{"compound": "amorphous InGaZnO4", "system": "In atom (with a share of the trapped electrons; neighbours O at 2.11, 2.26, 2.26 and 2.30 Å; nearest metal Zn at 2.55 Å; 1.87 Å from the defect) at an O vacancy holding one H (charge -1; as H on metal; the missing O was bonded to 3 In and 1 Zn; nearest metals Zn at 1.6 Å, In at 1.9 Å, In at 2.4 Å, In at 2.4 Å and Ga at 3.5 Å)", "method": "r2SCAN", "remark": "not checked against measurements; a learned potential made the glass; metals trap two of the electrons, and in HSE06 such forms are almost never as stable as charge +1; without the cell's charged background, about 0.2 eV higher per unit of positive charge; with the core hole its sign may differ", "In 1s BE shift (initial state only) vs. mean In BE of the defect-free film [eV]": -0.01, "change in the atom's initial-state In 1s binding energy on introducing the defect [eV]": -0.15}